interstitial O in amorphous In-Ga-Zn oxide (In:Ga:Zn = 1:2:1), charge 0, as a peroxide ion, with O bonded to Zn at 2.03 Å, In at 2.17 Å, and O bonded to In at 2.18 Å, In at 2.25 Å, In at 2.52 Å / r2SCAN (remark: a learned potential made the glass) / d(O–O) 1.528 Å / maximum harmonic wavenumber ν̃_max of the defect atoms, host held fixed 814 cm^-1 / average partial charge of that oxygen from Bader analysis -0.72 e
conversion of Al(CH3CH(CH2)CH3)3* and RhF6* into Al(CH3CH(CH2)CH3)3F* and RhF5* on aluminum/rhodium-terminated RhAl(110) / optB88-vdW//rev-vdW-DF2 (remark: this method puts whole depositions too far uphill) / reaction energy with each species adsorbed separately -4.20 eV
SiH2I + HI abstraction channel of the gas-phase H + SiH2I2 reaction / transition-state theory with Eckart tunneling on PBE0-D3(BJ)//ωB97X-D3(BJ) / log₁₀ of the rate coefficient in cm³ molecule⁻¹ s⁻¹ at 100 °C in the high-pressure limit -11.4 / log₁₀ of the rate coefficient in cm³ molecule⁻¹ s⁻¹ at 200 °C in the high-pressure limit -11.2 / log₁₀ of the rate coefficient in cm³ molecule⁻¹ s⁻¹ at 300 °C in the high-pressure limit -11.0 / log₁₀ of the rate coefficient in cm³ molecule⁻¹ s⁻¹ at 400 °C in the high-pressure limit -10.8
wz-GaN with a cation-site Lu concentration of 33.3%, (0001) film at -1% biaxial strain, one quasi-random Ga32Lu16N48 cell / LDA (remark: not checked against measurements) / basal-plane static dielectric constant at fixed strain 10.54 / static dielectric constant parallel to c at constant strain, ε∥^S 12.59
a-In–Ga–Zn–O with cation ratio In:Ga:Zn = 1:4:1, O atom (neighbours Ga at 1.83 Å (which has 5 O), Zn at 1.94 Å (4 O), Zn at 2.04 Å (5 O); 2.35 Å from the defect) at an O vacancy holding two H (charge +1; as two H on metals; the missing O was bonded to 3 Ga and 1 Zn; nearest metals Ga at 1.8 Å, Ga at 2.0 Å, Ga at 2.4 Å, Zn at 2.5 Å and Ga at 3.5 Å) / LAK on r²SCAN geometries (remark: a learned potential made the glass; the structure isn't a minimum in HSE06; this form is never the stable one in HSE06) / isotropic component of the ¹⁷O hyperfine tensor -32.9 MHz / principal value of A(¹⁷O) with the smallest magnitude -20.0 MHz / intermediate-magnitude ¹⁷O A-tensor principal component -20.2 MHz / principal ¹⁷O hyperfine coupling constant of largest magnitude -58.6 MHz
Si(100)-(2×1) with two H per dimer, one on each dimer atom, reaction EtOH → OEt* + H* (by O-H scission, opening one of the surface's Si-Si bonds; EtOH = ethanol), 1.18 nm² cell, gas at 10 Pa / transition-state theory on HSE06-D3(BJ)//r²SCAN+rVV10 (remark: r2SCAN+rVV10 missed its lab check on sticking probabilities) / Arrhenius activation energy for reaction from the adsorbed state (250 °C) 1.10 eV / log10 of the first-order rate constant for reaction of the adsorbed species, in s⁻¹, at 250 °C 1.1 / base-10 logarithm of the reverse rate coefficient in s⁻¹ at 250 °C -3.6 / log10 of the reaction probability per surface collision at 250 °C -12.2
OH- and NH-terminated β-Si3N4(0001) (6.0 OH/nm², 6.0 NH/nm²), tetrakis(tert-butoxo)hafnium adsorbed, 1.50 nm² cell / ωB97M-V//r²SCAN+rVV10 (remark: not checked against measurements; the slab has a lower form) / molecular adsorption energy (negative if bound) -1.19 eV
BaTiO3 (P4mm), tetragonal perovskite structure, in tension along [110], other stresses relaxed / PBEsol (remark: in r2SCAN the structure is unstable, or nearly so, even before it's strained) / true stress at 45% elongation 49.8 GPa / true stress at 47.5% elongation 49.6 GPa / true stress at 50% elongation 48.9 GPa / true stress at 52.5% elongation 48.2 GPa
GaAs(110) slab with 4.4 HF per nm² adsorbed on its originally bare surface, removal of one surface atom as AsF3(g), 1.35 nm² cell / rev-vdW-DF2//r²SCAN+rVV10 (remark: not checked against measurements; an upper bound) / removal energy of the most easily removed site found, with surface species providing any ligands 3.83 eV
layered hexagonal phase of GaN with a boron cation fraction of 25%, constrained to stay flat, stress-free, one quasi-random Ga36B12N48 cell / r²SCAN+rVV10 / average volume per cation 21.20 Å³ / lattice parameter ratio c/a 1.709
hexagonal tungsten monocarbide (P-6m2, hexagonal) / rev-vdW-DF2 (remark: not checked against measurements) / formation energy per atom -0.2 eV atom⁻¹; vs experiment: formation enthalpy = -41 kJ/mol, or -0.212 eV/atom (298 K)
O-site F dopant in amorphous InGaZnO (In/Ga/Zn = 1/1/2), at an O site originally bonded to Zn at 1.92 Å, Zn at 1.95 Å, In at 2.11 Å, Fermi level at the conduction band minimum, against ½F2 and ½O2 / DD-PBE0 (remark: a learned potential made the glass; not checked against measurements; one site in one model; includes a lasting rearrangement of the glass) / formation energy in charge state -1 -0.78 eV
gaseous Fe(allyl), name: (allyl)iron / B2GP-PLYP-D3(BJ)//ωB97X-D3(BJ) (remark: not checked against measurements; a ground state's spin is unsure; an electronic state is unsure) / adiabatic electron affinity 0.54 eV
α-cristobalite SiO2(101) with 4.9 single silanols per nm², adsorbed product of the step O-H* + HfCl4 → O-HfCl3* + HCl, coverage 0.61 per nm² / r²SCAN on r²SCAN+rVV10 geometries (remark: the product may have lower forms) / change in vacuum level on adsorption (after minus before) 0.41 eV
gas-phase reaction Mn2(CO)10 → 2 Mn(CO)5 / CCSD(T)//PBE0-D3(BJ) (remark: not checked against measurements; a large T1 diagnostic; the dimer is a loose pair) / dissociation enthalpy (T = 298 K) 201.2 kJ mol⁻¹
interstitial H in amorphous In-Ga-Sn-Zn oxide (In:Ga:Sn:Zn = 2:1:1:2), charge +1, as a hydroxyl whose O is bonded to Ga at 1.91 Å, In at 2.08 Å, with the next O 1.44 Å from H / r2SCAN (remark: a learned potential made the glass; this method's wavenumbers just missed their lab check) / O-H stretching vibration wavenumber without anharmonic correction 2210 cm^-1 / d(O–H) 1.044 Å / Bader charge of the hydrogen atom 0.64 e
Mo(NH2)(CO)2* dissociation to Mo(NH)(CO)2* and H* on the Mo/N termination of β-Mo2N(001) / RPBE//rev-vdW-DF2 (remark: the surface itself rearranges) / activation energy (Ea) relative to the adsorbed reactant state 2.38 eV
dissociation of adsorbed CH2OH into CHOH* and H* on Al-terminated RuAl(100) / harmonic transition-state theory on rev-vdW-DF2 (remark: this method missed its lab check on barriers) / log10(k1/s⁻¹), forward step, T = 200 °C -5.7 / log10(k1/s⁻¹), forward step, T = 300 °C -2.4 / log10(k1/s⁻¹), forward step, T = 400 °C -0.1 / log10 of the backward rate constant in site⁻¹ s⁻¹ at 300 °C and unit coverages 6.2
a-In–Ga–Zn–O with cation ratio In:Ga:Zn = 2:2:1, O atom (bonded to 3 In and 1 Zn; to 3 In without the defect; 3.78 Å from the defect) at interstitial H (charge -1; as H on metal; nearest metals Zn at 1.6 Å, In at 2.1 Å, Ga at 2.7 Å, In at 2.8 Å and In at 3.3 Å) / r2SCAN (remark: not checked against measurements; a learned potential made the glass; usually not the lowest form at this charge; includes a lasting rearrangement of the glass; without the cell's charged background, about 0.2 eV higher per unit of positive charge; with the core hole its sign may differ) / ΔEB(O 1s, initial state) with respect to the pristine-film O average -0.24 eV / O 1s binding energy shift in the initial-state approximation, relative to the same atom without the defect -0.19 eV
MoCl5/Ir(111), clean surface, coverage 0.98 per nm², intact / r²SCAN+rVV10 (remark: this method missed its lab check) / ΔE_ads (negative means binding) -4.15 eV
a 3-atom Ir cluster on hydroxylated monoclinic HfO2(-111), with 2.3 terminal OH and 2.3 bridging OH per nm², lowest form found, including any reaction with the surface / r²SCAN+rVV10 (remark: this method missed its lab check; may include a change of the surface itself; it reacts with the surface, and a lower structure may well be missing) / energy per atom to break the cluster up completely into isolated adatoms on the surface 1.13 eV / formation energy per atom relative to the bulk metal 2.89 eV / mean adsorption energy per atom relative to free atoms (positive = exothermic) 4.69 eV
amorphous indium zinc oxide with an atomic In:Zn ratio of 1:1, O atom (bonded to 3 In and 1 Zn; to 2 In and 1 Zn without the defect; 3.49 Å from the defect) at interstitial H (charge +1; as a hydroxyl; nearest metals In at 2.6 Å, In at 2.6 Å, In at 2.7 Å, In at 2.8 Å and In at 2.8 Å) / LAK on r²SCAN geometries (remark: such values missed their lab check; a learned potential made the glass; includes a lasting rearrangement of the glass) / ¹⁷O quadrupole coupling constant (C_Q) 2.45 MHz
S⁻ formation from gas-phase H2CS⁻ by neutral loss of CH2 / ωB97M-V//ωB97X-D3(BJ) (remark: not checked against measurements) / reaction energy for dissociation at 0 K 4.05 eV
a-SiCN:H with 21 at.% H (modeled as Si46N32C26H28), one He atom, at one cell's bottleneck, in a ring of 10 Si, 6 C and 4 N atoms, centred 1.73 Å from the nearest atom of the undisturbed glass, closest contact He to H 1.93 Å / r²SCAN+rVV10 (remark: the glass is a bond-switching model) / hop length 4.9 Å / Δr_max of the glass atoms (initial to final state of the jump) 0.0 Å / ΔE‡ for that one hop from the shallower to the deeper site (coarser settings) 0.20 eV / ΔE‡ for that one hop from the deeper to the shallower site (coarser settings) 0.21 eV